First-principles data

| formula | symmetry | system | method | remark | result |
|---|---|---|---|---|---|
| PrInO3 perovskite | - | zirconium atom occupying a praseodymium lattice site | r2SCAN with HSE06 band edges | 4f levels left out | ε(0/+) − E_v 4.19 eV; E_c − ε(0/+) 0.01 eV |
| Cd1 Mg1 Se4 Zn2 | I-42m | thulium atom occupying a cadmium lattice site, defect formation energy minimized over growth conditions | r2SCAN+rVV10 with HSE06 band edges | - | midgap formation energy 0.84 eV |
| BaSO4 | Pnma | Sr on Ba's site, in the growth that favours it most | r2SCAN with HSE06 band edges | - | formation energy at the VBM for charge state 0 -0.02 eV; formation energy at the VBM for charge state -2 12.46 eV |
| monoclinic ZrO2 | P21/c | O vacancy, site 4e at 0.43 0.17 0.66 | DD-RSH-CAM | further charges may be stable | 0–0 transition energy for hole capture starting from charge state +1 4.34 eV; reorganisation energy λ for hole capture by a centre of charge +1 1.17 eV; ⟨ħω⟩ (h⁺ capture, initial q = +1) 54 meV; lower limit of the Huang-Rhys parameter for hole capture at q = +1 21.6; classical barrier ΔE_b for non-radiative hole capture in the +1 charge state 2.15 eV; PL band maximum ħω_max for radiative capture of a VBM hole in charge state +1 3.17 eV |
| Ag1 Cu1 S1 | Cmcm | self-localized hole | r2SCAN | no self-trapped carrier was found | polaron stabilization energy 0.00 eV |
| Mg3Ir | P63cm | (10-11) surface, ending in Ir over 2 Mg | r2SCAN | - | vacuum work function 3.73 eV |
| ZrSiO4 | I41/amd | interstitial H next to interstitial H | r2SCAN | - | metastable ε(+/2+) − E_v 4.56 eV; metastable ε(0/+) − E_v 1.31 eV; metastable ε(-/0) − E_v 5.24 eV; metastable ε(2-/-) − E_v 4.30 eV |
| zinc-blende AlAs | - | W_i migration, q=0 | HSE06 | At the highest saddle the closed shell isn't the lowest electronic state; If the spin changes on the way, to 2 unpaired electrons, the barrier in r2SCAN could be as low as 2.65 eV | migration energy barrier for 3D percolation 2.98 eV |
| Ge1 Mg2 O4 | Imma | nitrogen atom occupying an oxygen lattice site, Wyckoff position 8i (0.22, 0.25, 0.0) | HSE06 | - | ε(-/0) − E_v 2.56 eV; E_c − ε(-/0) 2.37 eV |
| baddeleyite-type NbON | P21/c | nitrogen antisite on the oxygen site | r2SCAN with HSE06 band edges | - | full width at half maximum of the emission band at 300 K for electron capture at charge 0 0.45 eV |
| Bi5 Nb3 O15 | Pnc2 | (100) surface plane, outermost layer half a layer of Bi, subsurface 2 O, from the bulk band edges | HSE06 | - | EA 2.89 eV |
| C4 N5 Rb1 | P21/c | sulfur atom occupying a nitrogen lattice site, defect on 4e at 0.12, 0.63, 0.91, at the chemical potentials of the phases the host would decompose to | r2SCAN with HSE06 band edges | further charges may be stable | formation energy at the VBM for charge state +1 -1.44 eV; formation energy at the VBM for charge state 0 1.53 eV |
| C10H12FeN6O2PdS4 | P-1 | (10-1) surface plane, outermost layer H, subsurface CN (out of CHN), N, 2 H, half a layer of C, 2 C, half a layer of H, H, C, N, CH (out of CHN) and HS, from the bulk band edges | HSE06 | - | IP 6.18 eV |
| As4 Cd1 Mg1 Si2 | I-4 | oxygen atom occupying an arsenic lattice site, defect formation energy minimized over growth conditions | r2SCAN with HSE06 band edges | - | midgap formation energy 2.64 eV |
| Pd1 Y2 | Pnma | (010) surface plane, outermost layer Pd1 Y2, subsurface Pd1 Y2 | r2SCAN | - | vacuum work function 3.15 eV |
| Ta2Pt3S8 | Pbam | - | r2SCAN | - | Pt–S nearest-neighbor distance 2.33 angstrom; Ta–S nearest-neighbor distance 2.45 angstrom |
| Cd4 S2 Se1 Te1 | I-42m | (001) surface plane, outermost layer half a layer of Cd, subsurface TeSe, from the bulk band edges | r2SCAN+rVV10 | - | IP 5.50 eV |
| orthorhombic CoTe2 | - | (010) surface plane, outermost layer Te, subsurface Co | r2SCAN | - | shift of the outer Te atoms toward the vacuum, relative to the slab midplane 0.05 angstrom |
| orthorhombic MgSiN2 | Pna21 | silicon antisite on the nitrogen site, Wyckoff position 4a (0.11, 0.16, 0.42) | r2SCAN with HSE06 band edges | further charges may be stable | ε(2+/3+) − E_v 0.75 eV; E_c − ε(2+/3+) 4.78 eV; ε(+/2+) − E_v 1.40 eV; E_c − ε(+/2+) 4.13 eV; ε(0/+) − E_v 1.83 eV; E_c − ε(0/+) 3.70 eV |
| LiMg2RuH7 | P63/mmc | (0001) surface, ending in LiH over 3 H, from the bulk band edges | HSE06 | - | EA 0.98 eV |
| Cr2Ga0.75Ge0.25C | P63/mmc | random solid solution | r2SCAN | - | ΔH_mix -1.9 meV per atom; ΔH_mix/[x(1 − x)] -0.040 eV per shared site; net spin magnetic moment per atom 0.00 μ_B/atom; density 6.56 g cm⁻³; unit-cell volume increase over the Vegard value -0.6 % |
| V3GaC2 | P63/mmc | - | r2SCAN | - | atomic volume 10.8 Å³/atom |
| NiAs-type BaO | P63/mmc | yttrium atom occupying a barium lattice site | HSE06 | further charges may be stable | ε(0/+) − E_v 3.79 eV; E_c − ε(0/+) 0.02 eV |
| wurtzite GaN | - | sulfur–carbon defect pair (S_N–C_Ga) | HSE06 | the host may rearrange around C_Ga–S_N(0) | ε(0/+) − E_v 3.06 eV; E_c − ε(0/+) 0.14 eV |